Compound; Symmetry; Case; Method; Remark; Result
Heusler GaCo2Fe; -; Sn_Fe, on 1 of 8 sublattice sites; r2SCAN meta-GGA; -; "lattice constant a 5.713 Å; mean distance from the doped site to its 8 nearest neighbours 2.535 Å; change in volume per atom 2.222 %"
Al3Pt2SrBa; Cm; -; r2SCAN meta-GGA; doubtful: two programs disagree under PBEsol; lattice constant a 11.88 Å
Ni7PdFe4; P-1; -; r2SCAN meta-GGA; -; "lattice constant a 4.409 Å; lattice constant b 5.037 Å; lattice constant c 6.627 Å; density 8.973 g/cm³; mean distance to the nearest neighbour 2.447 Å; shortest distance between two atoms 2.402 Å"
Sr5Ga2Sn; Fmmm; -; r2SCAN meta-GGA; -; "lattice constant a 12.00 Å; lattice constant b 12.00 Å; lattice constant c 15.98 Å"
chalcopyrite copper thiogallate; I-42d; Hf_Cu, on 1 of 8 sublattice sites; r2SCAN meta-GGA; -; "lattice constant a 5.385 Å; lattice constant c 10.65 Å; mean distance from the doped site to its 4 nearest neighbours 2.418 Å; change in volume per atom 3.771 %"
IrFeV6; Pm-3; -; r2SCAN meta-GGA; -; lattice constant a 4.691 Å
AlAgSiO4; I-4; Ga_Si, on 1 of 5 sublattice sites; r2SCAN meta-GGA; -; "lattice constant a 4.984 Å; lattice constant c 7.653 Å; mean distance from the doped site to its 4 nearest neighbours 1.831 Å; change in volume per atom 0.147 %"
Pt3RhNb4; P4/mmm; -; r2SCAN meta-GGA; -; "lattice constant a 2.813 Å; lattice constant c 16.21 Å; density 13.72 g/cm³; mean distance to the nearest neighbour 2.799 Å; shortest distance between two atoms 2.776 Å"